Computed values

1. Al₇Cu₅Pu (Imm2): DFT-r2SCAN net magnetization 0.00 μ_B/atom
2. Fe2Co21B6 (Fm-3m): DFT-r2SCAN net magnetization 1.26 μ_B/atom
3. SmSnF7 (P21/c): DFT-r2SCAN (remark: 4f moments left out) net magnetization 0.00 μ_B/atom
4. GaNb₂Ni₃ (P6₃/mmc): DFT-r2SCAN net magnetization 0.43 μ_B/atom
5. palladium monotelluride (PdTe) (P4₂/m): r²SCAN+rVV10 net magnetization 0.00 μ_B/atom
6. Mg₄MnO₅ (Immm): DFT-HSE06 net magnetization 0.00 μ_B/atom
7. Sc4SeS3 (Cmmm): DFT (LDA) net magnetization 0.00 μ_B/atom
8. Ge₃Mo₂Na₃O₁₂ (Ia3̄d): DFT-r2SCAN net magnetization 0.15 μ_B/atom
9. BaGa₄Pd₆ (P6̄m2): DFT-r2SCAN net magnetization 0.00 μ_B/atom
10. CsSm₅Te₈ (C2/m): r²SCAN+rVV10 (remark: 4f moments left out) net magnetization 0.00 μ_B/atom
11. HgSn4S8 (R-3m): r²SCANh net magnetization 0.00 μ_B/atom
12. CdLi₂S₄Sn (Pmn2₁): DFT-HSE06 net magnetization 0.00 μ_B/atom